DFT results

According to HSE, Ca2ZnNSb [P21/m, #11] (on the lattice of Sr2ZnNSb) has a calculated band gap of 1.1 eV. At the rev-vdW-DF2 level, VTe2 [P63mc] (+1.5% biaxial strain in the (0001) plane) shows a spin polarisation near the Fermi level of 13.78 %, a largest spin moment on one atom of 0.906 μB, an energy relative to the unstrained cell of 2.288 meV/atom and a mean in-plane stress, positive in tension of 0.979 GPa.